Calculated properties

1. ScIn$_{2}$GaN$_{4}$ (Cmmm, orthorhombic): GGA-PBE lattice parameter a 6.460 angstrom, unit-cell parameter b 12.93 angstrom, lattice constant c 4.600 angstrom, calculated density 6.919 g/cc
2. Si$_{2}$Sb$_{3}$AsO$_{14}$ (P3, trigonal): HSEsol computed bandgap 3.7 eV
3. CdZn2Se3 (P3m1), Bi substituting for Se (next to 3 Cd and 1 Zn), 1 in 12: GGA-PBE (remark: doubtful: it includes the strain energy of another functional's geometry) substitutional energy 2.7 eV
4. ordered Ba0.5Sr0.5HfO3 (I-42m, No. 121): BLYP average volume per atom 15 Å³ per atom
5. stishovite (silicon(IV) oxide), (001) surface plane, 5.4 Å thick film: GGA-PBE EA 3.7 eV [expt.: SiO2 (phase not stated): electron affinity 0.9 eV]
6. tungstia (P2$_{1}$/c, monoclinic), N$_{\mathrm{O}}$ (site 2 of 3), 4.17% N doping: vdW-DF-cx net magnetic moment of the simulation cell (spin only) 1 Bohr magnetons, largest single-site spin moment (m$_{max}$) 0.648 Bohr magnetons
7. Rb4PdPtC4 (C2/m), (010) surface, 10.7 Å film: GGA-PBE (remark: doubtful: it includes the strain energy of another functional's geometry) surface formation energy 0.5 J/m2
8. rhombohedral diindium trioxide, (0001) surface plane, 4.9 Å thick film: GGA-PBE mean distance to the closest neighbouring atom 2.052 angstrom, slab thickness between the outermost nuclei 3.185 angstrom, shortest interatomic distance 2.018 angstrom
9. CdHg$_{5}$Te$_{6}$ (P31m, trigonal), neutral Hg$_{\mathrm{Te}}$ (site 2 of 3), relative to the pure elements, supercell of 36 atoms: GGA-PBEsol (remark: doubtful) formation energy 1.5 eV
10. AgInGe$_{2}$O$_{6}$ (R$\bar{3}$, rhombohedral), (11$\bar{2}$0) surface plane, 5.2 Å thick film: HSE06@PBE computed bandgap 2.5 eV
11. Sc$_{2}$MgO$_{4}$ (Fd$\bar{3}$m, cubic), neutral V$_{\mathrm{Sc}}$, relative to the pure elements, supercell of 28 atoms: r2SCAN meta-GGA (remark: doubtful: it includes the strain energy of another functional's geometry) formation energy 13.9 eV
12. Nb$_{4}$CoP (P4/mcc, tetragonal): GGA-PBEsol density of states within about 0.4 eV of the Fermi energy 0.895 states/eV per atom
13. LaYO3 (P3m1): PET-MAD-S 1.6 (machine-learned potential) average volume per atom 15 Å³ per atom
14. MoCr2Si6 (C222), (001) surface, 6.4 Å film: PET-OMAD-S (machine-learned potential) surface formation energy 2.1 J/m2
15. Ti2N2O (Cmc21), (010) surface, 6.0 Å film: WC E$_{vac}$ − E$_{VBM}$ 4.6 eV
16. HfZrSe2Te2 (P3m1): DFT-LDA density of states within about 0.4 eV of the Fermi energy 0.217 states/eV per atom
17. InSbSTe$_{2}$ (R3m, rhombohedral), isolated sheet, 2 monolayers: PBE+D3(BJ) (remark: doubtful) vacuum work function 5.6 eV
18. Zn$_{6}$Se$_{2}$STe$_{3}$ (P31m, trigonal): DFT-LDA computed bandgap 0.4 eV
19. AuAg (R$\bar{3}$m, rhombohedral): GGA-PBE density of states within about 0.2 eV of the Fermi energy 0.290 states/eV per atom, average v$_{F}$ 13.19 10⁵ m/s
20. KIn$_{3}$ (Fm$\bar{3}$m, cubic), (110) surface plane, 8.0 Å thick film: GGA-PBE (remark: doubtful: it includes the strain energy of another functional's geometry) surface formation energy 0.2 J/m2
21. GaAl$_{3}$N$_{4}$ (P$\bar{4}$2m, tetragonal), neutral V$_{\mathrm{Al}}$ (site 1 of 2), referenced to the elemental phases, 32 atoms per supercell, biaxial ε$_{∥}$ = -3% in (001): SevenNet-l3i5 (machine-learned potential) formation energy 9.3 eV
22. magnesium diboride (Cmmm, orthorhombic): DFT-LDA density of states within about 0.4 eV of the Fermi energy 0.224 states/eV per atom
23. NaLi$_{2}$Bi$_{3}$S$_{6}$ (C2/m, monoclinic): GGA-PBE computed bandgap 1.4 eV
24. Sc$_{2}$CSe (R$\bar{3}$m, rhombohedral), (11$\bar{2}$0) surface plane, 5.3 Å thick film: GGA-PBE EA 3.6 eV